Calculated properties

4H-SiC, magnesium atom occupying a silicon lattice site (MgSi), 4H host, nearly Cs-symmetric S = 1/2 center at the silicon k site, net charge -1 by DD-PBE0 on HSE06 geometries → spin population summed over all C atoms 0.92 electrons, spin population summed over all Mg atoms 0.05 electrons, spin population summed over all Si atoms 0.04 electrons